Calculated properties

Calculations on aqueous [Ga(C6H8N3O2)(H2O)3]²⁺ (octahedral, singlet, ligand bound by 1 amine N, 1 carboxyl O and 1 ring N, protonated at ring N; ligand, in any protonation state: L-histidinate) with ωB97M-V/SMD//B3LYP-D4 with no outer waters yield a Wiberg index of the gallium–carboxyl oxygen bond of 0.45, a Wiberg index of the bond between gallium and the ligand's endocyclic nitrogen of 0.48, a Ga–N(amino) WBI of 0.43, a minimum gallium–water Wiberg bond index of 0.36 and a maximum Ga–OH₂ Wiberg bond index of 0.38.